Simulation summary

fluorinated (001) surface of monoclinic HfO<sub>2</sub> with a bridging F coverage of 7.6 nm⁻², surface Hf atom (bonded to 4 O and 2 F, and to S of the adsorbate; 1.0 Å below the adsorbate-free surface's top heavy atom) beside intact adsorbed EtSH, surface coverage 0.95 nm⁻² / PBEsol ΔSCF on r2SCAN+rVV10 geometries (remark: its lab check passed, but had no case like this; one of several forms of this termination; the surface is metastable, as it has a lower form; its calibration, in a metal, may not carry over; less sure for a transition metal in a compound) / Hf 4f7/2 BE (vs. E<sub>vac</sub> of the adsorbate-free surface, one-point calibration to experiment) 22.13 eV